DFT results

TiPtZnIn in F4̄3m | MACE-MPA-0 (machine-learned potential) | heat of formation: -0.42 eV atom⁻¹
HfTa₂WC₄ in Pmm2 | HSE06 | computed band-gap energy: 0.00 eV
Zr₅Nb in C2/m | PBEsol | mean atomic volume: 21.2 A^3/atom
stannite-type CuMn2InSe4 in I-42m, -1.5% biaxial strain in the (001) plane | PBEsol | max. atomic spin moment ms: 3.981 μ_B | E_strained − E_unstrained: 1.649 meV atom⁻¹ | mean in-plane normal stress in the tension-positive convention: -0.749 GPa